Computed values

Formula & Symmetry & Functional & Remark & Formation energy [eV per atom] \\
\hline
Hg$_{2}$CdMg$_{5}$Se$_{8}$ & Cm & PET-OMAD-S (machine-learned potential) & - & -0.87 \\
Pt3RhAl4 & Im-3m & HSE06 & doubtful: it includes the strain energy of another functional's geometry & -1.14 \\
Pd3NiS4 & P42/m & BEEF-vdW & doubtful: it includes the strain energy of another functional's geometry & -0.37 \\
Cd$_{4}$SiGeSe$_{8}$ & Amm2 & LDA & doubtful: it includes the strain energy of another functional's geometry & -0.41 \\